Calculated properties

Task: estimate the CCSD(T)//ωB97X-D3(BJ) result for the gas-phase dissociation ScCl2I → ScCl2 + I (remark: not checked against measurements).
Answer: bond cleavage energy at 0 K 3.93 eV

Task: estimate the r²SCAN-D4//ωB97X-D3(BJ) result for the gas-phase dissociation Mo(CO)(CNMe) → Mo(CO) + CNMe (CNMe: methyl isocyanide) (remark: not checked against measurements; a ground state's spin is unsure).
Answer: bond cleavage energy at 0 K 1.97 eV